r2SCAN meta-GGA run on Ni2Co2RuSi10 [R3m], -3.6% (0001) biaxial strain finished: strain normal to the (0001) plane = 3.335 %
HSE06 hybrid DFT run on VIn3O7 [R3m], -2% (0001) biaxial strain finished: strain normal to the (0001) plane = 2.162 %
r2SCAN meta-GGA run on VTa2HfC3 [R3m], -1% (0001) biaxial strain finished: strain normal to the (0001) plane = 0.723 %
rev-vdW-DF2 run on Sn3VSe8 [P-3m1], -2.25% (0001) biaxial strain finished: strain normal to the (0001) plane = 2.492 %
r2SCAN meta-GGA run on Zr4SnC2Se [P-6m2], -2.25% biaxial strain in the (0001) plane finished: strain normal to the (0001) plane = 1.588 %
r2SCAN+D3(BJ) run on Hf2SnS4Se2 [P3m1], +1.5% biaxial strain in the (0001) plane finished: strain normal to the (0001) plane = -0.809 %
HSE06 hybrid DFT run on Al3B3N3SbP2 [P31m], +1.5% (0001) biaxial strain finished: strain normal to the (0001) plane = -0.400 %
DFT (PBEsol) run on Ge3Si3N8 [R3], -1.5% biaxial strain in the (0001) plane finished: strain normal to the (0001) plane = 0.769 %